Simulation summary

We ran r²SCAN on a (012)-oriented surface of Sc2PdGe (scandium palladium germanide) in P21/m and found that its workfunction is 4.14 eV.